Relaxed structures from a DFT study of Co(tmeda)Cl2 adsorbed on Si-terminated CoSi2(111) precovered with 5.4 CH3 per nm²

They can include metastable forms and reference structures, such as a clean host or a free molecule. Learned potentials proposed many of the starting structures, and made any amorphous part.

A slab (C8Co48H24Si96), relaxed in rev-vdW-DF2 with the first 72 atoms held:
176
Lattice="13.1029 0 0 -6.5515 11.3475 0 0 0 27.5" pbc="T T F"
Si 4.368 0 6
Si 10.919 0 6
Si 1.092 1.891 6
Si 7.643 1.891 6
Si -2.184 3.783 6
Si 4.368 3.783 6
Si 1.092 5.674 6
Si 7.643 5.674 6
Si -2.184 7.565 6
Si 4.368 7.565 6
Si -5.46 9.456 6
Si 1.092 9.456 6
Co 2.184 0 6.772
Co 8.735 0 6.772
Co -1.092 1.891 6.772
Co 5.46 1.891 6.772
Co 2.184 3.783 6.772
Co 8.735 3.783 6.772
Co -1.092 5.674 6.772
Co 5.459 5.674 6.772
Co -4.368 7.565 6.772
Co 2.184 7.565 6.772
Co -1.092 9.456 6.772
Co 5.459 9.456 6.772
Si 0 0 7.544
Si 6.551 0 7.544
Si 3.276 1.891 7.544
Si 9.827 1.891 7.544
Si 0 3.783 7.544
Si 6.551 3.783 7.544
Si -3.276 5.674 7.544
Si 3.276 5.674 7.544
Si 0 7.565 7.544
Si 6.551 7.565 7.544
Si -3.276 9.456 7.544
Si 3.276 9.456 7.544
Si 2.184 0 9.088
Si 8.735 0 9.088
Si -1.092 1.891 9.088
Si 5.46 1.891 9.088
Si 2.184 3.783 9.088
Si 8.735 3.783 9.088
Si -1.092 5.674 9.088
Si 5.459 5.674 9.088
Si -4.368 7.565 9.088
Si 2.184 7.565 9.088
Si -1.092 9.456 9.088
Si 5.459 9.456 9.088
Co 0 0 9.861
Co 6.551 0 9.861
Co 3.276 1.891 9.861
Co 9.827 1.891 9.861
Co 0 3.783 9.861
Co 6.551 3.783 9.861
Co -3.276 5.674 9.861
Co 3.276 5.674 9.861
Co 0 7.565 9.861
Co 6.551 7.565 9.861
Co -3.276 9.456 9.861
Co 3.276 9.456 9.861
Si 4.368 0 10.633
Si 10.919 0 10.633
Si 1.092 1.891 10.633
Si 7.643 1.891 10.633
Si -2.184 3.783 10.633
Si 4.368 3.783 10.633
Si 1.092 5.674 10.633
Si 7.643 5.674 10.633
Si -2.184 7.565 10.633
Si 4.368 7.565 10.633
Si -5.46 9.456 10.633
Si 1.092 9.456 10.633
Si 6.517 -0.001 12.147
Si 3.28 1.888 12.129
Si 9.813 1.891 12.149
Si 6.518 3.78 12.136
Si 3.261 5.675 12.136
Si 9.807 5.663 12.139
Si -0.033 7.572 12.138
Si 6.521 7.551 12.135
Si -3.297 9.443 12.137
Si 3.257 9.469 12.141
Si -0.035 3.783 12.152
Si 6.519 11.341 12.152
Co 1.073 1.89 12.918
Co 10.893 0.02 13.033
Co 7.598 1.89 13
Co 4.33 3.78 13.019
Co 10.89 3.766 13.046
Co 1.049 5.681 12.998
Co 7.602 5.662 13.018
Co -2.221 7.556 13.035
Co 4.328 7.571 13.019
Co 7.598 9.442 13.004
Co 1.054 9.467 13.012
Co -2.229 11.338 13.012
Si 2.16 3.783 13.509
Si 8.709 3.784 13.537
Si 5.434 5.673 13.55
Si 8.711 7.549 13.532
Si 2.163 7.574 13.518
Si -4.398 11.344 13.508
Si 8.717 0.006 13.553
Si -1.051 1.89 13.632
Si 5.43 1.889 13.564
Si -1.109 5.678 13.557
Si -1.116 9.452 13.562
Si 5.435 9.454 13.552
Si 1.786 1.888 15.19
Si 8.353 1.921 15.235
Si -1.418 3.806 15.276
Si 5.112 3.783 15.324
Si 1.902 5.711 15.254
Si 8.417 5.671 15.315
Si -1.384 7.557 15.333
Si 5.173 7.551 15.322
Si -4.672 9.401 15.258
Si 1.866 9.431 15.274
Si -1.477 11.332 15.279
Si 5.099 11.318 15.276
Co 2.928 3.771 15.617
Co 9.52 3.77 15.648
Co 6.259 5.658 15.624
Co -3.547 7.545 15.608
Co 3.011 7.583 15.594
Co -3.647 11.346 15.625
Co 9.476 0.023 15.7
Co 6.201 1.873 15.692
Co -0.259 5.665 15.653
Co -0.3 9.47 15.671
Co 6.267 9.46 15.651
Co -0.366 1.885 15.892
Si 7.287 0.007 16.478
Si 10.53 1.901 16.506
Si 0.785 3.793 16.49
Si -5.787 11.331 16.487
Si 3.993 1.886 16.616
Si 7.32 3.781 16.64
Si -2.479 5.667 16.633
Si 4.068 5.678 16.621
Si 0.821 7.57 16.627
Si 7.365 7.554 16.633
Si -2.507 9.451 16.627
Si 4.06 9.458 16.632
C 3.828 1.873 18.504
C 7.326 3.661 18.534
C -2.422 5.501 18.521
C 3.964 5.646 18.518
C 0.786 7.583 18.522
C 7.325 7.604 18.53
C -2.581 9.509 18.523
C 4.085 9.651 18.519
H 2.769 1.726 18.77
H 8.061 2.903 18.846
H -1.862 4.587 18.771
H 3.021 5.179 18.837
H 4.682 10.545 18.763
H 4.419 1.057 18.945
H 4.162 2.826 18.937
H 6.337 3.349 18.899
H 4.799 5.072 18.944
H 9.671 5.413 18.945
H 1.119 6.616 18.925
H 4 6.667 18.924
H 6.341 7.287 18.903
H -0.233 7.781 18.881
H 1.442 8.377 18.907
H 7.521 8.627 18.885
H 3.068 9.804 18.908
H -3.543 9.931 18.852
H -1.769 10.141 18.914
H 7.584 4.622 19
H -1.915 6.357 18.989
H 8.088 6.936 18.953
H -2.48 8.502 18.951
H 4.537 8.783 19.02

A slab (C8Co48H24Si96), relaxed in rev-vdW-DF2 with the first 72 atoms held:
176
Lattice="13.1029 0 0 -6.5515 11.3475 0 0 0 27.5" pbc="T T F"
Si 4.368 0 6
Si 10.919 0 6
Si 1.092 1.891 6
Si 7.643 1.891 6
Si -2.184 3.783 6
Si 4.368 3.783 6
Si 1.092 5.674 6
Si 7.643 5.674 6
Si -2.184 7.565 6
Si 4.368 7.565 6
Si -5.46 9.456 6
Si 1.092 9.456 6
Co 2.184 0 6.772
Co 8.735 0 6.772
Co -1.092 1.891 6.772
Co 5.46 1.891 6.772
Co 2.184 3.783 6.772
Co 8.735 3.783 6.772
Co -1.092 5.674 6.772
Co 5.459 5.674 6.772
Co -4.368 7.565 6.772
Co 2.184 7.565 6.772
Co -1.092 9.456 6.772
Co 5.459 9.456 6.772
Si 0 0 7.544
Si 6.551 0 7.544
Si 3.276 1.891 7.544
Si 9.827 1.891 7.544
Si 0 3.783 7.544
Si 6.551 3.783 7.544
Si -3.276 5.674 7.544
Si 3.276 5.674 7.544
Si 0 7.565 7.544
Si 6.551 7.565 7.544
Si -3.276 9.456 7.544
Si 3.276 9.456 7.544
Si 2.184 0 9.088
Si 8.735 0 9.088
Si -1.092 1.891 9.088
Si 5.46 1.891 9.088
Si 2.184 3.783 9.088
Si 8.735 3.783 9.088
Si -1.092 5.674 9.088
Si 5.459 5.674 9.088
Si -4.368 7.565 9.088
Si 2.184 7.565 9.088
Si -1.092 9.456 9.088
Si 5.459 9.456 9.088
Co 0 0 9.861
Co 6.551 0 9.861
Co 3.276 1.891 9.861
Co 9.827 1.891 9.861
Co 0 3.783 9.861
Co 6.551 3.783 9.861
Co -3.276 5.674 9.861
Co 3.276 5.674 9.861
Co 0 7.565 9.861
Co 6.551 7.565 9.861
Co -3.276 9.456 9.861
Co 3.276 9.456 9.861
Si 4.368 0 10.633
Si 10.919 0 10.633
Si 1.092 1.891 10.633
Si 7.643 1.891 10.633
Si -2.184 3.783 10.633
Si 4.368 3.783 10.633
Si 1.092 5.674 10.633
Si 7.643 5.674 10.633
Si -2.184 7.565 10.633
Si 4.368 7.565 10.633
Si -5.46 9.456 10.633
Si 1.092 9.456 10.633
Si 3.254 1.889 12.135
Si 9.805 1.889 12.135
Si -0.022 3.782 12.135
Si 6.53 3.782 12.135
Si 3.259 5.672 12.142
Si 9.811 5.672 12.142
Si -0.022 7.562 12.135
Si 6.53 7.562 12.135
Si -3.297 9.456 12.135
Si 3.254 9.456 12.135
Si -0.017 11.346 12.142
Si 6.535 11.346 12.142
Co 1.063 1.894 13.018
Co 7.614 1.894 13.018
Co 4.339 3.777 13.019
Co 10.89 3.777 13.019
Co 1.058 5.672 13.003
Co 7.609 5.672 13.003
Co -2.213 7.568 13.018
Co 4.338 7.568 13.018
Co 1.063 9.451 13.019
Co 7.615 9.451 13.019
Co -2.218 11.346 13.004
Co 4.334 11.346 13.004
Si 2.174 0 13.541
Si 8.725 0 13.541
Si 5.446 1.883 13.538
Si 11.997 1.883 13.538
Si 2.17 3.789 13.539
Si 8.721 3.789 13.539
Si -1.102 5.674 13.541
Si 5.45 5.674 13.541
Si 2.17 7.557 13.538
Si 8.721 7.557 13.538
Si -1.106 9.463 13.539
Si 5.445 9.463 13.539
Si 1.906 1.914 15.267
Si 8.458 1.914 15.267
Si -1.37 3.749 15.268
Si 5.182 3.749 15.268
Si 1.857 5.669 15.266
Si 8.409 5.669 15.266
Si -1.369 7.588 15.267
Si 5.182 7.588 15.267
Si -4.646 9.423 15.268
Si 1.906 9.423 15.268
Si -1.419 11.342 15.266
Si 5.133 11.343 15.266
Co -0.261 1.874 15.641
Co 6.29 1.874 15.641
Co 3.013 3.794 15.642
Co 9.565 3.794 15.642
Co -0.301 5.67 15.645
Co 6.25 5.67 15.644
Co -3.537 7.548 15.641
Co 3.014 7.548 15.641
Co -0.262 9.468 15.642
Co 6.289 9.468 15.642
Co -3.577 11.344 15.645
Co 2.974 11.344 15.645
Si -2.472 5.672 16.448
Si 4.08 5.672 16.447
Si -5.747 11.346 16.447
Si 0.804 11.346 16.448
Si 4.092 1.891 16.624
Si 10.644 1.891 16.624
Si 0.817 3.781 16.624
Si 7.368 3.781 16.624
Si 0.817 7.564 16.624
Si 7.368 7.565 16.624
Si -2.459 9.455 16.624
Si 4.092 9.454 16.624
C 4.052 1.882 18.52
C 10.606 1.882 18.52
C 0.778 3.781 18.521
C 7.327 3.782 18.52
C 0.778 7.554 18.52
C 7.329 7.556 18.52
C -2.498 9.454 18.521
C 4.052 9.452 18.52
H 4.784 1.159 18.91
H 11.334 1.155 18.91
H 3.052 1.597 18.878
H 9.604 1.602 18.88
H 1.021 2.781 18.908
H 7.571 2.782 18.909
H 4.296 2.88 18.912
H 10.855 2.879 18.913
H -0.221 4.067 18.881
H 6.325 4.065 18.879
H 1.512 4.501 18.913
H 8.057 4.504 18.914
H 1.51 6.831 18.909
H 8.062 6.833 18.909
H -0.222 7.269 18.879
H 6.329 7.269 18.879
H -2.251 8.454 18.908
H 4.296 8.451 18.906
H 1.022 8.552 18.913
H 7.573 8.554 18.912
H -3.499 9.735 18.881
H 3.052 9.735 18.88
H -1.768 10.177 18.914
H 4.784 10.173 18.915

A slab (C8Co48H24Si96), relaxed in rev-vdW-DF2 with the first 72 atoms held:
176
Lattice="13.1029 0 0 -6.5515 11.3475 0 0 0 27.5" pbc="T T F"
Si 4.368 0 6
Si 10.919 0 6
Si 1.092 1.891 6
Si 7.643 1.891 6
Si -2.184 3.783 6
Si 4.368 3.783 6
Si 1.092 5.674 6
Si 7.643 5.674 6
Si -2.184 7.565 6
Si 4.368 7.565 6
Si -5.46 9.456 6
Si 1.092 9.456 6
Co 2.184 0 6.772
Co 8.735 0 6.772
Co -1.092 1.891 6.772
Co 5.46 1.891 6.772
Co 2.184 3.783 6.772
Co 8.735 3.783 6.772
Co -1.092 5.674 6.772
Co 5.459 5.674 6.772
Co -4.368 7.565 6.772
Co 2.184 7.565 6.772
Co -1.092 9.456 6.772
Co 5.459 9.456 6.772
Si 0 0 7.544
Si 6.551 0 7.544
Si 3.276 1.891 7.544
Si 9.827 1.891 7.544
Si 0 3.783 7.544
Si 6.551 3.783 7.544
Si -3.276 5.674 7.544
Si 3.276 5.674 7.544
Si 0 7.565 7.544
Si 6.551 7.565 7.544
Si -3.276 9.456 7.544
Si 3.276 9.456 7.544
Si 2.184 0 9.088
Si 8.735 0 9.088
Si -1.092 1.891 9.088
Si 5.46 1.891 9.088
Si 2.184 3.783 9.088
Si 8.735 3.783 9.088
Si -1.092 5.674 9.088
Si 5.459 5.674 9.088
Si -4.368 7.565 9.088
Si 2.184 7.565 9.088
Si -1.092 9.456 9.088
Si 5.459 9.456 9.088
Co 0 0 9.861
Co 6.551 0 9.861
Co 3.276 1.891 9.861
Co 9.827 1.891 9.861
Co 0 3.783 9.861
Co 6.551 3.783 9.861
Co -3.276 5.674 9.861
Co 3.276 5.674 9.861
Co 0 7.565 9.861
Co 6.551 7.565 9.861
Co -3.276 9.456 9.861
Co 3.276 9.456 9.861
Si 4.368 0 10.633
Si 10.919 0 10.633
Si 1.092 1.891 10.633
Si 7.643 1.891 10.633
Si -2.184 3.783 10.633
Si 4.368 3.783 10.633
Si 1.092 5.674 10.633
Si 7.643 5.674 10.633
Si -2.184 7.565 10.633
Si 4.368 7.565 10.633
Si -5.46 9.456 10.633
Si 1.092 9.456 10.633
Si 3.27 1.889 12.135
Si 9.821 1.889 12.135
Si -0.034 3.782 12.147
Si 6.517 3.782 12.147
Si 3.263 5.67 12.136
Si 9.814 5.67 12.136
Si -0.035 7.562 12.136
Si 6.517 7.562 12.136
Si -3.289 9.455 12.137
Si 3.262 9.455 12.137
Si -0.035 11.343 12.148
Si 6.516 11.343 12.148
Co 4.333 0.004 13.028
Co 10.884 0.004 13.027
Co 1.06 1.889 12.975
Co 7.611 1.889 12.975
Co 4.334 3.776 13.027
Co 10.886 3.776 13.027
Co 1.052 5.673 13
Co 7.603 5.673 13
Co -2.217 7.563 13.034
Co 4.334 7.563 13.034
Co 1.051 9.452 13
Co 7.603 9.452 13.001
Si 2.164 3.786 13.517
Si 8.715 3.786 13.517
Si 2.164 7.564 13.514
Si 8.716 7.564 13.514
Si -4.389 11.342 13.517
Si 2.163 11.342 13.517
Si 5.452 1.89 13.588
Si 12.003 1.89 13.588
Si -1.111 5.673 13.563
Si 5.441 5.673 13.563
Si -1.112 9.456 13.564
Si 5.44 9.456 13.564
Si 1.851 1.886 15.209
Si 8.403 1.886 15.209
Si -1.44 3.78 15.295
Si 5.112 3.78 15.295
Si 1.885 5.704 15.253
Si 8.437 5.704 15.253
Si -1.375 7.559 15.332
Si 5.177 7.559 15.332
Si -4.669 9.417 15.253
Si 1.883 9.417 15.253
Si -1.441 11.338 15.295
Si 5.11 11.338 15.295
Co 2.942 3.779 15.627
Co 9.494 3.779 15.627
Co -3.54 7.564 15.592
Co 3.012 7.563 15.592
Co -3.611 11.345 15.628
Co 2.941 11.345 15.628
Co -0.276 5.658 15.664
Co 6.275 5.658 15.664
Co -0.278 9.465 15.666
Co 6.273 9.465 15.666
Co -0.312 1.887 15.755
Co 6.24 1.887 15.755
Si 0.783 3.786 16.466
Si 7.334 3.786 16.466
Si -5.769 11.34 16.469
Si 0.782 11.34 16.469
Si 4.021 1.89 16.636
Si 10.573 1.89 16.636
Si -2.485 5.674 16.625
Si 4.066 5.674 16.625
Si 0.827 7.564 16.628
Si 7.378 7.564 16.628
Si -2.486 9.453 16.627
Si 4.065 9.453 16.627
C 3.882 1.889 18.524
C 10.435 1.889 18.524
C -2.522 5.575 18.522
C 4.03 5.574 18.522
C 0.787 7.561 18.523
C 7.339 7.561 18.523
C -2.526 9.551 18.523
C 4.026 9.551 18.523
H 2.821 1.885 18.82
H 9.374 1.885 18.821
H 4.371 0.999 18.944
H 10.924 0.998 18.943
H 4.365 2.782 18.944
H 10.918 2.781 18.944
H -1.706 4.925 18.871
H 4.845 4.923 18.87
H 3.073 5.153 18.864
H 9.624 5.153 18.864
H 1.293 6.665 18.915
H 7.841 6.664 18.915
H -0.252 7.557 18.88
H 6.299 7.56 18.88
H 1.287 8.458 18.917
H 7.84 8.457 18.917
H -3.483 9.973 18.864
H 3.069 9.975 18.864
H -1.71 10.201 18.874
H 4.843 10.198 18.874
H -2.392 6.564 18.98
H 4.162 6.564 18.98
H -2.395 8.562 18.982
H 4.153 8.561 18.981

A slab (C8Co48H24Si96), relaxed in rev-vdW-DF2 with the first 72 atoms held:
176
Lattice="13.1029 0 0 -6.5515 11.3475 0 0 0 27.5" pbc="T T F"
Si 4.368 0 6
Si 10.919 0 6
Si 1.092 1.891 6
Si 7.643 1.891 6
Si -2.184 3.783 6
Si 4.368 3.783 6
Si 1.092 5.674 6
Si 7.643 5.674 6
Si -2.184 7.565 6
Si 4.368 7.565 6
Si -5.46 9.456 6
Si 1.092 9.456 6
Co 2.184 0 6.772
Co 8.735 0 6.772
Co -1.092 1.891 6.772
Co 5.46 1.891 6.772
Co 2.184 3.783 6.772
Co 8.735 3.783 6.772
Co -1.092 5.674 6.772
Co 5.459 5.674 6.772
Co -4.368 7.565 6.772
Co 2.184 7.565 6.772
Co -1.092 9.456 6.772
Co 5.459 9.456 6.772
Si 0 0 7.544
Si 6.551 0 7.544
Si 3.276 1.891 7.544
Si 9.827 1.891 7.544
Si 0 3.783 7.544
Si 6.551 3.783 7.544
Si -3.276 5.674 7.544
Si 3.276 5.674 7.544
Si 0 7.565 7.544
Si 6.551 7.565 7.544
Si -3.276 9.456 7.544
Si 3.276 9.456 7.544
Si 2.184 0 9.088
Si 8.735 0 9.088
Si -1.092 1.891 9.088
Si 5.46 1.891 9.088
Si 2.184 3.783 9.088
Si 8.735 3.783 9.088
Si -1.092 5.674 9.088
Si 5.459 5.674 9.088
Si -4.368 7.565 9.088
Si 2.184 7.565 9.088
Si -1.092 9.456 9.088
Si 5.459 9.456 9.088
Co 0 0 9.861
Co 6.551 0 9.861
Co 3.276 1.891 9.861
Co 9.827 1.891 9.861
Co 0 3.783 9.861
Co 6.551 3.783 9.861
Co -3.276 5.674 9.861
Co 3.276 5.674 9.861
Co 0 7.565 9.861
Co 6.551 7.565 9.861
Co -3.276 9.456 9.861
Co 3.276 9.456 9.861
Si 4.368 0 10.633
Si 10.919 0 10.633
Si 1.092 1.891 10.633
Si 7.643 1.891 10.633
Si -2.184 3.783 10.633
Si 4.368 3.783 10.633
Si 1.092 5.674 10.633
Si 7.643 5.674 10.633
Si -2.184 7.565 10.633
Si 4.368 7.565 10.633
Si -5.46 9.456 10.633
Si 1.092 9.456 10.633
Si 3.265 1.887 12.142
Si 9.812 1.892 12.136
Si -0.036 3.78 12.147
Si 6.529 3.785 12.134
Si 3.26 5.677 12.135
Si 9.808 5.666 12.135
Si -0.029 7.554 12.136
Si 6.525 7.568 12.134
Si -3.299 9.439 12.138
Si 3.258 9.465 12.135
Si -0.022 11.343 12.144
Si 6.519 11.342 12.148
Co 10.885 0.01 13.029
Co 1.062 1.888 12.975
Co 7.607 1.891 12.994
Co 4.339 3.781 13.007
Co 10.883 3.775 13.041
Co 1.058 5.668 13.011
Co 7.604 5.676 13.009
Co -2.217 7.549 13.034
Co 4.332 7.576 13.018
Co 1.054 9.453 13.006
Co 7.607 9.453 13.019
Co -2.22 11.337 12.994
Si 8.715 0.004 13.535
Si 5.446 1.889 13.548
Si 2.173 3.786 13.529
Si 8.708 3.788 13.526
Si 5.441 5.685 13.533
Si 2.168 7.564 13.518
Si 8.717 7.556 13.536
Si -1.111 9.439 13.539
Si -4.382 11.337 13.535
Si 12.004 1.89 13.587
Si -1.106 5.669 13.566
Si 5.438 9.462 13.56
Si 1.843 1.886 15.18
Si -1.433 11.301 15.225
Si 8.399 1.923 15.263
Si -1.419 3.783 15.298
Si 5.164 3.814 15.27
Si 1.912 5.701 15.262
Si 8.444 5.677 15.308
Si -1.369 7.546 15.329
Si 5.186 7.564 15.319
Si -4.662 9.409 15.27
Si 1.897 9.422 15.257
Si 5.102 11.345 15.295
Co 9.487 0.01 15.646
Co 9.53 3.782 15.605
Co 6.285 5.678 15.604
Co -3.531 7.556 15.608
Co 3.025 7.571 15.591
Co -0.271 9.456 15.641
Co 2.951 0.003 15.68
Co 6.219 1.87 15.685
Co 2.978 3.763 15.658
Co -0.25 5.654 15.664
Co 6.275 9.472 15.66
Co -0.302 1.889 15.754
Si 4.034 1.883 16.444
Si 0.794 3.781 16.474
Si -5.779 11.344 16.472
Si 0.773 11.339 16.451
Si 7.351 3.792 16.624
Si -2.465 5.668 16.639
Si 4.093 5.678 16.615
Si 0.837 7.568 16.624
Si 7.381 7.561 16.634
Si -2.473 9.45 16.626
Si 4.075 9.456 16.63
Si 10.586 1.901 16.65
C 10.577 1.838 18.547
C 7.259 3.689 18.518
C 3.969 5.53 18.503
C -2.471 5.621 18.539
C 0.786 7.601 18.519
C 7.348 7.608 18.532
C 4.045 9.528 18.526
C -2.491 9.627 18.513
H 6.263 3.331 18.817
H 2.933 5.285 18.78
H -1.965 10.557 18.781
H 11.372 1.16 18.889
H 9.614 1.466 18.926
H 8.001 2.97 18.894
H 4.613 4.711 18.854
H -1.614 5.031 18.899
H 9.707 5.157 18.911
H 1.449 6.832 18.94
H 6.362 7.299 18.907
H -0.236 7.404 18.872
H 1.099 8.588 18.891
H 7.549 8.63 18.887
H -3.525 9.696 18.882
H 3.042 9.806 18.883
H 4.764 10.28 18.881
H 10.77 2.835 18.968
H 7.437 4.668 18.985
H 4.263 6.456 19.017
H -2.399 6.634 18.958
H 8.108 6.934 18.951
H 4.317 8.556 18.961
H -1.989 8.787 19.013

A slab (C14Cl2Co49H40N2Si96, net moment 1.4 μB), relaxed in rev-vdW-DF2 with the first 72 atoms held:
203
Lattice="13.1029 0 0 -6.5515 11.3475 0 0 0 30" pbc="T T F"
Si 4.368 0 6
Si 10.919 0 6
Si 1.092 1.891 6
Si 7.643 1.891 6
Si -2.184 3.783 6
Si 4.368 3.783 6
Si 1.092 5.674 6
Si 7.643 5.674 6
Si -2.184 7.565 6
Si 4.368 7.565 6
Si -5.46 9.456 6
Si 1.092 9.456 6
Co 2.184 0 6.772
Co 8.735 0 6.772
Co -1.092 1.891 6.772
Co 5.46 1.891 6.772
Co 2.184 3.783 6.772
Co 8.735 3.783 6.772
Co -1.092 5.674 6.772
Co 5.459 5.674 6.772
Co -4.368 7.565 6.772
Co 2.184 7.565 6.772
Co -1.092 9.456 6.772
Co 5.459 9.456 6.772
Si 0 0 7.544
Si 6.551 0 7.544
Si 3.276 1.891 7.544
Si 9.827 1.891 7.544
Si 0 3.783 7.544
Si 6.551 3.783 7.544
Si -3.276 5.674 7.544
Si 3.276 5.674 7.544
Si 0 7.565 7.544
Si 6.551 7.565 7.544
Si -3.276 9.456 7.544
Si 3.276 9.456 7.544
Si 2.184 0 9.088
Si 8.735 0 9.088
Si -1.092 1.891 9.088
Si 5.46 1.891 9.088
Si 2.184 3.783 9.088
Si 8.735 3.783 9.088
Si -1.092 5.674 9.088
Si 5.459 5.674 9.088
Si -4.368 7.565 9.088
Si 2.184 7.565 9.088
Si -1.092 9.456 9.088
Si 5.459 9.456 9.088
Co 0 0 9.861
Co 6.551 0 9.861
Co 3.276 1.891 9.861
Co 9.827 1.891 9.861
Co 0 3.783 9.861
Co 6.551 3.783 9.861
Co -3.276 5.674 9.861
Co 3.276 5.674 9.861
Co 0 7.565 9.861
Co 6.551 7.565 9.861
Co -3.276 9.456 9.861
Co 3.276 9.456 9.861
Si 4.368 0 10.633
Si 10.919 0 10.633
Si 1.092 1.891 10.633
Si 7.643 1.891 10.633
Si -2.184 3.783 10.633
Si 4.368 3.783 10.633
Si 1.092 5.674 10.633
Si 7.643 5.674 10.633
Si -2.184 7.565 10.633
Si 4.368 7.565 10.633
Si -5.46 9.456 10.633
Si 1.092 9.456 10.633
Si 9.8 1.888 12.132
Si -0.022 3.78 12.141
Si 6.531 3.783 12.133
Si 3.253 5.678 12.137
Si 9.809 5.666 12.132
Si -0.017 7.555 12.136
Si 6.534 7.563 12.132
Si -3.296 9.439 12.136
Si 3.249 9.453 12.133
Si -0.022 11.338 12.136
Si 6.528 11.341 12.136
Si 3.251 1.887 12.15
Co 1.059 1.886 13.03
Co 7.603 1.888 12.999
Co 4.336 3.785 13.003
Co 10.89 3.777 13.025
Co 1.067 5.668 13.029
Co 7.613 5.672 13.015
Co -2.208 7.547 13.024
Co 4.336 7.569 13.013
Co 1.06 9.451 13.02
Co 7.615 9.451 13.025
Co -2.216 11.334 13.008
Co 4.328 11.345 13.016
Si 8.713 0 13.541
Si 5.444 1.889 13.536
Si 11.992 1.882 13.544
Si 8.716 3.778 13.531
Si 5.447 5.683 13.53
Si 8.728 7.555 13.542
Si -1.103 9.44 13.54
Si 5.447 9.451 13.533
Si 2.179 3.795 13.565
Si -1.097 5.671 13.561
Si 2.173 7.567 13.55
Si -4.377 11.331 13.55
Si 1.92 1.898 15.212
Si 8.414 1.892 15.269
Si -1.353 3.773 15.251
Si 5.185 3.82 15.27
Si 1.94 5.7 15.312
Si 8.483 5.665 15.305
Si -1.321 7.544 15.325
Si 5.214 7.573 15.312
Si -4.601 9.411 15.291
Si 1.936 9.466 15.318
Si -1.358 11.305 15.267
Si 5.178 11.306 15.252
Co 9.579 0.03 15.617
Co 6.248 1.893 15.635
Co 9.585 3.762 15.597
Co 6.319 5.681 15.59
Co -3.485 7.543 15.598
Co 3.051 7.586 15.609
Co -0.229 9.452 15.605
Co 6.334 9.464 15.6
Co 3.012 -0.001 15.664
Co -0.241 1.843 15.662
Co 3.009 3.781 15.695
Co -0.223 5.637 15.652
Si 4.095 1.882 16.448
Si 10.65 1.901 16.506
Si 7.403 0.009 16.631
Si 7.402 3.788 16.618
Si -2.429 5.654 16.627
Si 4.142 5.7 16.623
Si 0.869 7.574 16.637
Si 7.426 7.561 16.632
Si -2.412 9.44 16.632
Si 4.14 9.473 16.643
Si -5.702 11.333 16.562
Si 0.793 3.764 16.655
Co 0.33 2.115 18.133
C 7.417 0.119 18.527
C 7.353 3.74 18.521
C -2.468 5.587 18.523
C 4.114 5.695 18.523
C 7.425 7.545 18.533
C 0.803 7.566 18.542
C -2.45 9.524 18.528
C 4.128 9.527 18.541
Cl 11.009 2.032 18.67
H 8.061 0.956 18.836
Cl -5.825 11.165 18.768
H 6.402 0.294 18.917
H 6.43 3.244 18.859
H 8.214 3.175 18.909
H 2.823 3.269 18.875
H -1.728 4.85 18.863
H 7.383 4.757 18.938
H 4.768 4.905 18.921
H 9.648 5.262 18.879
H 3.092 5.514 18.885
H 4.445 6.666 18.918
H -0.065 6.989 18.889
H 6.527 7.041 18.916
H 8.31 7.012 18.907
H 0.717 8.59 18.932
H 7.443 8.571 18.925
H 4.887 8.842 18.947
H 3.141 9.227 18.922
H -3.475 9.384 18.899
H -2.098 10.515 18.855
H 4.36 10.543 18.896
H -2.239 6.569 18.962
H 1.715 7.113 18.956
H -1.8 8.757 18.972
H 1.268 10.548 18.976
H 1.004 4.787 19.378
H 2.837 1.636 19.595
C 2.554 2.685 19.762
N 1.087 2.767 19.989
C 0.738 4.182 20.251
H -0.341 4.283 20.417
H 3.104 3.074 20.641
H 1.247 0.968 21.052
H 1.279 4.555 21.143
H 9.943 1.446 21.164
C 0.825 1.964 21.23
H -1.243 2.637 21.269
N 11.841 0.567 21.399
H 3.388 11.028 21.393
C 10.419 0.618 21.708
C -0.625 1.842 21.712
H 5.39 9.862 21.783
H -6.142 10.678 21.807
H 1.431 2.432 22.03
C 5.903 10.787 22.083
H 10.228 0.758 22.798
H -0.637 2.021 22.816
H 5.839 10.88 23.193
